Density: calculated and measured

tetragonal GeAs: calculated: r²SCAN 6.01 g/cm³; GGA-PBE 5.835 g/cm³; r2SCAN+rVV10 6.09 g/cm³ | expt.: 6.1 g/cm³ (tetragonal high-pressure phase (distorted NaCl), quenched, X-ray density)
full-Heusler Ni2HfSn (Fm-3m): calculated: GGA-PBE 11.08 g/cm³; GGA-PBEsol 11.59 g/cm³; r²SCAN 11.4 g/cm³ | expt.: 11.35 g/cm³ (AlCu2Mn type, powder, X-ray density)
SnS (Pnma): calculated: vdW-DF-cx 5.29 g/cm³; GGA-PBEsol 5.332 g/cm³; HSEsol 5.27 g/cm³ | expt.: 5.22 g/cm³ (orthorhombic, 298 K); 5.2 g/cm³ (herzenbergite, from X-ray cell); 5.08 g/cm³ (288 to 298 K); 5.197 g/cm³ (herzenbergite, calculated from cell, X-ray)
Re3B (Cmcm): calculated: GGA-PBE 18.88 g/cm³; r²SCAN 19.2 g/cm³; GGA-PBEsol 19.31 g/cm³ | expt.: 19.66 g/cm³ (X-ray density)
Mn3Ga (I4/mmm): calculated: r²SCAN 6.76 g/cm³ | expt.: 7184 kg/m³, or 7.184 g/cm³ (tetragonal, 300 K, from X-ray cell)
osbornite (TiN): calculated: DFT-LDA 5.641 g/cm³; GGA-PBE 5.362 g/cm³; r²SCAN 5.42 g/cm³ | expt.: 5.29 g/cm³; 5.43 g/cm³ (theoretical density)
CaZnOS (P63mc): calculated: r²SCAN 3.69 g/cm³; HSE 3.65 g/cm³; GGA-PBE 3.6 g/cm³ | expt.: 3.66 g/cm³ (hexagonal, calculated from lattice parameters)
Th3Al2 (P4/mbm): calculated: r²SCAN 9.038 g/cm³ | expt.: 8.98 g/cm³ (tetragonal, powder, experimental density); 8.945 g/cm³ (X-ray density); 9.02 g/cm³ (tetragonal, powder, X-ray density)